Compound; Space group; System; Method; Remark; Surface energy γ [J m⁻²]
Li3ClI2; Imm2; (100) surface, 8.6 Å film; PET-OMat-S (machine-learned potential); -; 0.12
CoPTe; P2₁/c; (110) facet, 12.2 Å slab; DFT-PBEsol; -; 1.32
Ba₂Pd₆AlSb; R-3m; (11-20) facet, 6.8 Å slab; r2SCAN+SOC; doubtful: it includes the strain energy of another functional's geometry; 0.83
Ca₄La; R-3m; (11-20) facet, 5.7 Å slab; vdW-DF-C09; doubtful: it includes the strain energy of another functional's geometry; 0.87
RbSr₂TaO₅; Immm; (010) facet, 12.5 Å slab; r2SCAN+D3(BJ)-ATM; -; 1.20
LaSnSe; P4/nmm; (100) surface, 4.2 Å film; r2SCAN+SOC; -; 0.57
Ca₅Ga; P4/mmm; (110) facet, 7.9 Å slab; PET-MAD-S 1.6 (machine-learned potential); -; 0.57
ordered InP₀.₅As₀.₅; Cm; (010) facet, 10.6 Å slab; r2SCAN+D3(BJ)-ATM; doubtful: it includes the strain energy of another functional's geometry; 0.74